{"formula": "amorphous In-Ga-O with In:Ga = 2:1", "case": "In atom (bonded to 5 O at 2.04 to 2.32 Å), non-defective cell, melt-quench realization 7", "xc": "r2SCAN with semicore states", "remark": "such values missed their lab check, which had only other elements; a learned potential made the glass", "¹¹⁵In quadrupolar coupling constant C_Q [MHz]": 170}
{"formula": "a-In–Ga–Zn–O with cation ratio In:Ga:Zn = 3:1:1", "case": "In atom (bonded to 6 O at 2.15 to 2.28 Å), non-defective cell, melt-quench realization 6", "xc": "LAK on r2SCAN geometries", "remark": "such values missed their lab check, which had only other elements; a learned potential made the glass", "¹¹⁵In quadrupolar coupling constant C_Q [MHz]": -101}
{"formula": "a-In–Ga–Zn–O with cation ratio In:Ga:Zn = 3:2:1", "case": "In atom (bonded to 5 O; to 6 O without the defect; 3.87 Å from the defect) at an O vacancy holding one H (charge -1; as H on metal; the missing O was bonded to 1 In, 1 Ga and 2 Zn; nearest metals Ga at 1.8 Å, Zn at 2.1 Å, In at 2.4 Å, Zn at 2.7 Å and Ga at 3.2 Å)", "xc": "HSE06 on r2SCAN geometries", "remark": "such values missed their lab check, which had only other elements; a learned potential made the glass; it may ionize in a larger cell; metals trap two of the electrons, and in HSE06 such forms are almost never as stable as charge +1", "¹¹⁵In quadrupolar coupling constant C_Q [MHz]": 213}
{"formula": "amorphous In-Zn-O with In:Zn = 5:1", "case": "In atom (bonded to 5 O; 3.51 Å from the defect) at interstitial H (charge -1; as H on metal; nearest metals In at 1.8 Å, In at 1.9 Å, In at 3.0 Å, In at 3.5 Å and Zn at 3.6 Å)", "xc": "LAK on r2SCAN geometries", "remark": "such values missed their lab check, which had only other elements; a learned potential made the glass; usually not the lowest form at this charge", "¹¹⁵In quadrupolar coupling constant C_Q [MHz]": 220}